Calculated properties

When the 96 O atoms in amorphous oxide of Ga and Zn in the atomic ratio 2:1 (quenched sample no. 5, free of defects) is calculated with LAK on r2SCAN geometries (remark: such values missed their lab check; a learned potential made the glass), the mean size of the quadrupole coupling C_Q of ¹⁷O (over all) is 4.33 MHz, the mean size of the quadrupole coupling C_Q of ¹⁷O (over the 76 bonded to 3 metals) is 4.73 MHz and the mean size of the quadrupole coupling C_Q of ¹⁷O (over the 20 bonded to 4 metals) is 2.78 MHz. We ran HSE06 (relaxed in HSE06) on an O vacancy holding one H in amorphous Al-Sn-Zn oxide (Al:Sn:Zn = 1:2:4) (Fermi level at the conduction band minimum, against ½O2 and ½H2) (remark: a learned potential made the glass; not checked against measurements; some of its traps are shallow in r2SCAN, and may ionise in a larger cell; at some sites another trap is over 1 eV lower) and found that its standard deviation over sites of the formation energy (charge -1) is 0.62 eV.